triclinic SrCu(HF$_{2}$)F$_{4}$ (P$\bar{1}$, #2)
functional: r²SCAN
m$_{h}$* (7° from b): 5.5 m0
hole mass 8° off the a-axis: 8.0 m0
hole effective mass at 3° from the c* axis: 43 m0

tetragonal Cu$_{2}$AsO$_{4}$ (I4$_{1}$/amd, #141)
functional: HSE
calculated single-spin-channel band gap: 2.42 eV